At the DFT (LDA) level, a neutral aluminum vacancy defect (site 2 of 3) in Al5ScN6 (space group R3, rhombohedral) (24-atom supercell, referenced to the pure elements) (remark: doubtful: it includes the strain energy of another functional's geometry) shows a formation enthalpy of 9.57 eV.